Calculated properties

Mg2SiSe4 (space group Fd-3m)
functional: DFT-PBEsol
lowest optical phonon at the zone centre (negative if imaginary): 63.05 cm⁻¹

intermetallic ScHfAl (space group P4/nmm), fixed ScHfSn cell
functional: DFT-r2SCAN
resistivity times mean free path, ρλ (along c): 30.37 10⁻¹⁶ Ω m²